Simulation summary

## HfTiGe (P4/nmm)
DFT-PBEsol results
electronic density of states near the Fermi level (within about 0.4 eV): 0.764 states/eV per atom

## Ta5V5Cu2 (Pmma), 2 + 2 superlattice
DFT-PBEsol results
electronic density of states near the Fermi level (within about 0.4 eV): 1.147 states/eV per atom

## CoPd2InSb (P-6m2)
DFT-r2SCAN results
electronic density of states near the Fermi level (within about 0.4 eV): 0.657 states/eV per atom
spin polarisation in the vicinity of the Fermi level: -28.15 %

## NbSeS (P3m1), 2 + 2 superlattice
DFT-r2SCAN results
electronic density of states near the Fermi level (within about 0.4 eV): 0.530 states/eV per atom

## FeCoRuGe (R-3m), 2 + 2 superlattice
DFT-PBEsol results
electronic density of states near the Fermi level (within about 0.4 eV): 0.880 states/eV per atom
spin polarisation in the vicinity of the Fermi level: -35.99 %
isotropic shear modulus μ (Hill approximation): 59.68 GPa
Young's modulus (Voigt–Reuss–Hill average): 164.5 GPa
max. atomic spin moment m_s: 2.920 Bohr magnetons
Voigt-Reuss-Hill Poisson ratio ν_VRH: 0.378

## B2 RuAl (Pm-3m)
rSCAN results
electronic density of states near the Fermi level (within about 0.4 eV): 0.743 states/eV per atom

## GdCu2 (Imma)
DFT-r2SCAN results
electronic density of states near the Fermi level (within about 0.4 eV): 0.635 states/eV per atom
spin polarisation in the vicinity of the Fermi level: 10.85 %
max. atomic spin moment m_s: 7.199 Bohr magnetons

## PbZr3 (I4/mmm)
MS1 results
electronic density of states near the Fermi level (within about 0.4 eV): 1.064 states/eV per atom

## MoGeO2 (R-3m)
DFT-PBEsol results
electronic density of states near the Fermi level (within about 0.4 eV): 0.336 states/eV per atom

## Li2LaYCu4P4 (P-3m1), 1 + 1 superlattice
HSEsol results
electronic density of states near the Fermi level (within about 0.4 eV): 0.048 states/eV per atom

## Cr3Si-type Mo3Sn
TPSS results
electronic density of states near the Fermi level (within about 0.4 eV): 0.580 states/eV per atom

## Rh8CuNi (P4/mmm), 1 + 1 superlattice
LAK results
electronic density of states near the Fermi level (within about 0.4 eV): 1.336 states/eV per atom

## SmBiO2Br2 (P4mm), 1 + 1 superlattice
rev-vdW-DF2+SOC results
remark: doubtful: the average over energy may be far from the value at the Fermi level itself, and can even change the other way
electronic density of states near the Fermi level (within about 0.4 eV): 0.961 states/eV per atom

## Ti6AlSn (P-6m2), 1 + 1 superlattice
rSCAN results
electronic density of states near the Fermi level (within about 0.4 eV): 0.984 states/eV per atom

## HfCoPdIn (P4/nmm)
DFT-PBEsol results
electronic density of states near the Fermi level (within about 0.4 eV): 0.607 states/eV per atom
spin polarisation in the vicinity of the Fermi level: 0.66 %
max. atomic spin moment m_s: 0.749 Bohr magnetons

## TiSeS (Imma), 1 + 1 superlattice
HLE17 results
electronic density of states near the Fermi level (within about 0.4 eV): 0.218 states/eV per atom